DFT results

Q: What does PBEsol ΔSCF on r2SCAN+rVV10 geometries give for a C atom (in a molecule with no bond to the surface; bonded to 3 H and C; one of 3 alike) of intact adsorbed tBuCOOH on (101) surface of α-cristobalite SiO2 with a single-silanol density of 4.9 nm⁻² (adsorption density 0.61 nm⁻²) (remark: its lab check passed, but had no case like this)?
A: The C 1s binding energy (referenced to the vacuum level of the adsorbate-free surface, calibrated to one measured line) is 290.55 eV.